Within r²SCAN with semicore states, an O atom (bonded to 1 In, 1 Ga and 2 Zn at 1.90 to 2.19 Å) in amorphous InGaZnO<sub>4</sub> (a-InGaZnO<sub>4</sub>) (sample 1, generated by quenching, no defect introduced) (remark: such values missed their lab check; a learned potential made the glass) is found to have a ¹⁷O quadrupolar coupling constant C_Q of 2.38 MHz.